Computed values

Compound	Space group	Method	Result
Ta3VFe2	#123	DFT (r2SCAN)	interband ε_2 at 3 eV 22; interband ε_2 at 5 eV 15
Y5HfRh6	#71	DFT (r2SCAN)	interband ε_2 at 0.5 eV 68; interband ε_2 at 0.75 eV 41; interband ε_2 at 1 eV 30; interband ε_2 at 1.25 eV 21; interband ε_2 at 1.5 eV 15; interband ε_2 at 2 eV 9.7
β-SrSi2	I41/amd	DFT (r2SCAN)	interband ε_2 at 3 eV 9.8; interband ε_2 at 5 eV 7.8
BaAuSn2	Cmcm	DFT (r2SCAN)	interband ε_2 at 3 eV 13; interband ε_2 at 5 eV 5.4
Sc4Ru5In	#123	DFT (r2SCAN)	interband ε_2 at 0.5 eV 69; interband ε_2 at 0.75 eV 33; interband ε_2 at 1 eV 15; interband ε_2 at 1.25 eV 9.2; interband ε_2 at 1.5 eV 8.8; interband ε_2 at 2 eV 8.2
CaCu6Sn6	#71	DFT (r2SCAN)	interband ε_2 at 0.5 eV 136; interband ε_2 at 0.75 eV 74; interband ε_2 at 1 eV 52; interband ε_2 at 1.25 eV 49; interband ε_2 at 1.5 eV 40; interband ε_2 at 2 eV 28
LiLaBi2	#129	r²SCAN+rVV10	interband ε_2 at 0.5 eV 26; interband ε_2 at 0.75 eV 11; interband ε_2 at 1 eV 6.6; interband ε_2 at 1.25 eV 5.7; interband ε_2 at 1.5 eV 6.6; interband ε_2 at 2 eV 11
ZrNb5C4	#12	DFT (r2SCAN)	interband ε_2 at 3 eV 16; interband ε_2 at 5 eV 12